TiAg₂N₂ (P-3m1) by DFT-r2SCAN → density of states within about 0.2 eV of the Fermi level 0.237 states/eV per atom, shear modulus (Hill average) 51.78 GPa, Young's modulus (Hill average) 140.0 GPa, elastic constant C11 293.2 GPa, elastic constant C12 109.0 GPa, elastic constant C13 102.2 GPa
BiZrEr (P4/nmm) by LDA (VWN) (remark: doubtful) → density of states within about 0.2 eV of the Fermi level 5.019 states/eV per atom